First-principles data

Crystal	System	Theory	Remark	log10 of the forward rate coefficient in s⁻¹ at 250 °C
OH-covered m-HfO₂(-111) (terminal hydroxyls: 2.3 nm⁻², bridging hydroxyls: 2.3 nm⁻²)	reaction C4H9S* → C4H8 + S* + H* at a full inhibitor layer of butanethiol (bound by BuSH + OH* → C4H9S* + H2O; 3.8 per nm²), in-plane cell area 1.31 nm²	transition-state theory on rev-vdW-DF2//r²SCAN+rVV10	r2SCAN+rVV10 missed its lab check on layers' densities and losses; with estimated vibrations	-10.9